Simulation summary

Ir6Mn3CrNb2 (C2/m) by GGA-PBEsol (remark: doubtful) → mean distance from the Ir site to its first shell of neighbours 2.803 Å
AlIr6Y2 (C2/m) by r²SCAN → mean distance from the Ir site to its first shell of neighbours 2.790 Å